Calculated properties

HSE06 hybrid DFT gives a (0 0 1)-oriented Y$_{2}$FeC$_{2}$ surface (space group C2/m, monoclinic) (slab thickness = 16.9 Å) a density of states within about 0.2 eV of the Fermi level of 0.232 states/eV per atom, a spin polarisation near the Fermi level of -17.05 % and a largest spin moment on one atom of 2.193 μB.
BEEF-vdW gives the (110) surface of Ir2CuZn (space group P4mm) (7.7 Å film) a density of states within about 0.2 eV of the Fermi level of 0.728 states/eV per atom.
r2SCAN meta-GGA gives a (1 0 0)-oriented La$_{2}$Ir$_{2}$Pt$_{2}$P$_{3}$ surface (space group I$\bar{4}$m2, tetragonal) (slab thickness = 4.1 Å) a density of states within about 0.2 eV of the Fermi level of 0.585 states/eV per atom.
r²SCAN+SOC gives a (1 1 0)-oriented HfZr$_{2}$Zn$_{3}$ surface (space group P4/mmm, tetragonal) (slab thickness = 9.3 Å) a density of states within about 0.2 eV of the Fermi level of 0.775 states/eV per atom.
MS-B86bl predicts that a (1 1 0)-oriented Ni$_{3}$CuAl$_{2}$ surface (space group P4/mmm, tetragonal) (slab thickness = 8.2 Å) has a density of states within about 0.2 eV of the Fermi level of 0.508 states/eV per atom.
mBEEF gives a (0 0 1)-oriented MgY$_{6}$Ru$_{5}$ surface (space group Immm, orthorhombic) (slab thickness = 21.6 Å) a density of states within about 0.2 eV of the Fermi level of 0.707 states/eV per atom.
EV93 predicts that PdCu$_{5}$ (space group Cmmm, orthorhombic) has a density of states within about 0.2 eV of the Fermi level of 0.304 states/eV per atom.
r2SCAN meta-GGA predicts that a (0 1 0)-oriented TaRu$_{3}$Co$_{2}$Al$_{4}$ surface (space group Amm2, orthorhombic) (slab thickness = 6.3 Å) has a density of states within about 0.2 eV of the Fermi level of 0.543 states/eV per atom, a spin polarisation near the Fermi level of 3.26 % and a largest spin moment on one atom of 1.380 μB.
r²SCAN+SOC predicts that a (1 1 0)-oriented CaYPt$_{2}$ surface (space group P4/mmm, tetragonal) (slab thickness = 4.9 Å) has a density of states within about 0.2 eV of the Fermi level of 0.456 states/eV per atom.
DFT-LDA predicts that the (100) surface of Ru3Ir (space group Pmmn) (4.3 Å film) has a density of states within about 0.2 eV of the Fermi level of 1.500 states/eV per atom.
r2SCAN meta-GGA predicts that a (11-20) film of AgZnGa (about 9 Å thick) (remark: doubtful) has a density of states within about 0.2 eV of the Fermi level of 0.301 states/eV per atom.
DFT-LDA predicts that Ga$_{3}$B$_{2}$P$_{3}$Sb$_{2}$ (space group R3m, rhombohedral) has a density of states within about 0.2 eV of the Fermi level of 0.116 states/eV per atom.
r²SCAN+SOC gives a (10$\bar{1}$1)-oriented Mg$_{2}$Sc$_{2}$Ag$_{3}$ surface (space group R$\bar{3}$m, rhombohedral) (slab thickness = 8.1 Å) a density of states within about 0.2 eV of the Fermi level of 0.676 states/eV per atom.
HSE06 hybrid DFT predicts that a (001) surface slab of MnGaSn (thickness of about 12 Å, with substitution of the outermost Sn by Zn) has a density of states within about 0.2 eV of the Fermi level of 0.332 states/eV per atom and a largest spin moment on one atom of 3.632 μB.
DFT (PBEsol) predicts that a (10$\bar{1}$0)-oriented Ru$_{2}$Ir surface (space group P$\bar{3}$m1, trigonal) (slab thickness = 9.4 Å) has a density of states within about 0.2 eV of the Fermi level of 1.338 states/eV per atom.
DFT (PBEsol) gives Sr$_{3}$ZnIn (space group Cmcm, orthorhombic) a density of states within about 0.2 eV of the Fermi level of 0.627 states/eV per atom.
r2SCAN meta-GGA predicts that a (11$\bar{2}$0) surface slab of hafnium nitride (HfN) (thickness of about 8 Å, with substitution of the outermost Hf by Zr) has a density of states within about 0.2 eV of the Fermi level of 0.327 states/eV per atom.
r2SCAN meta-GGA predicts that CaMg$_{2}$Cu$_{4}$ (space group I4/mmm, tetragonal) has a density of states within about 0.2 eV of the Fermi level of 0.325 states/eV per atom.
SG4 gives Au7CuAl2 (space group I4/mmm) a density of states within about 0.2 eV of the Fermi level of 0.305 states/eV per atom.
DFT (PBEsol) predicts that a (11$\bar{2}$0)-oriented CaCu$_{2}$Al surface (space group R3m, rhombohedral) (slab thickness = 4.2 Å) has a density of states within about 0.2 eV of the Fermi level of 0.825 states/eV per atom.
DFT (PBEsol) gives Ba$_{2}$TiSe$_{4}$ (space group I4/mmm, tetragonal) a density of states within about 0.2 eV of the Fermi level of 0.108 states/eV per atom, a shear modulus (Hill average) of 24.88 GPa, a Young's modulus (Hill average) of 64.69 GPa, an elastic constant C11 of 100.5 GPa, an elastic constant C12 of 33.83 GPa and an elastic constant C13 of 29.44 GPa.
DFT-LDA predicts that a two-dimensional crystal of WReSe$_{4}$ (space group Pmmn, orthorhombic) (3 monolayers) has a density of states within about 0.2 eV of the Fermi level of 0.432 states/eV per atom.
r2SCAN meta-GGA gives a (11$\bar{2}$0)-oriented V$_{2}$CS surface (space group R$\bar{3}$m, rhombohedral) (slab thickness = 7.6 Å) a density of states within about 0.2 eV of the Fermi level of 0.845 states/eV per atom.
DFT (PBEsol) gives a (1 0 0)-oriented CoPtNi$_{2}$ surface (space group I$\bar{4}$m2, tetragonal) (slab thickness = 7.2 Å) a density of states within about 0.2 eV of the Fermi level of 1.484 states/eV per atom, a spin polarisation near the Fermi level of -69.41 % and a largest spin moment on one atom of 1.992 μB.
HSE06 hybrid DFT gives the (110) surface of TaVWSi6 (space group Fmm2) (7.9 Å film) a density of states within about 0.2 eV of the Fermi level of 0.335 states/eV per atom.
r2SCAN meta-GGA predicts that Zr$_{2}$NbCN$_{2}$ (space group P$\bar{3}$m1, trigonal) has a density of states within about 0.2 eV of the Fermi level of 0.303 states/eV per atom.
r²SCAN+SOC gives BaCaZn (space group I4mm) a density of states within about 0.2 eV of the Fermi level of 0.980 states/eV per atom and a mean Fermi velocity of 3.568 10⁵ m/s.
HSE06 hybrid DFT predicts that a (0 0 1)-oriented YPd$_{2}$Ga surface (space group Pnma, orthorhombic) (slab thickness = 8.3 Å) has a density of states within about 0.2 eV of the Fermi level of 0.414 states/eV per atom.
optB88-vdW gives the (11-20) surface of Ni2CuAl4 (space group R-3m) (4.1 Å film) a density of states within about 0.2 eV of the Fermi level of 0.554 states/eV per atom.
WC gives the (110) surface of V8Ru (space group I4/mmm) (18.8 Å film) a density of states within about 0.2 eV of the Fermi level of 1.264 states/eV per atom.
r2SCAN meta-GGA predicts that a (10$\bar{1}$0)-oriented Sc$_{3}$O surface (space group R$\bar{3}$c, rhombohedral) (slab thickness = 4.8 Å) has a density of states within about 0.2 eV of the Fermi level of 1.102 states/eV per atom.
rMS-RPBEl predicts that a (100) surface slab of Ta$_{4}$Ga$_{2}$C (about 7 Å thick, orientation given in the ordered crystal's axes, with titanium in place of the outermost tantalum) has a density of states within about 0.2 eV of the Fermi level of 0.683 states/eV per atom.